r2SCAN predicts that orthorhombic AlLiN4Si2 [#61] has a net moment of 0.00 μB per atom.
r2SCAN+rVV10 predicts that orthorhombic HgO4S [#31] has a net moment of 0.00 μB per atom.
OFR2 gives orthorhombic PtRhSb2 [#51] a net moment of 0.00 μB per atom.
r2SCAN+D4 gives YNHCl [R-3m] a net moment of 0.00 μB per atom.
r2SCAN predicts that tetragonal OsPdRe2Ti4 [#123] has a net moment of 0.00 μB per atom.
r2SCAN+rVV10 gives hexagonal Bi4CsInZr3 [#191] (remark: the magnetic order is undecided) a net moment of 0.13 μB per atom.
r2SCAN gives TiTa2W5Hg [P4/nmm] a net moment of 0.00 μB per atom.
r2SCAN gives hexagonal Al2S12Si2Ta3 [#189] (remark: the magnetic order is undecided) a net moment of 0.11 μB per atom.
r2SCAN gives TiV3O4 [P-4m2] (remark: the magnetic order is undecided) a net moment of 0.00 μB per atom.
r2SCAN gives cubic Co16Ni13 [#217] a net moment of 1.34 μB per atom.
HSE06 gives rhombohedral CaO3Zr [#161] a net moment of 0.00 μB per atom.
r2SCAN+rVV10 predicts that Cs2C2O4 [Pbam] has a net moment of 0.00 μB per atom.
r2SCAN gives tetragonal CuNi12RbSb2Zn9 [#129] a net moment of 0.00 μB per atom.
r2SCAN gives monoclinic LiN4Si6 [#9] a net moment of 0.00 μB per atom.
r2SCAN+D4 predicts that orthorhombic Lu2Te3 [#70] has a net moment of 0.00 μB per atom.
HSE06 predicts that cubic O8W2Zr [#198] has a net moment of 0.00 μB per atom.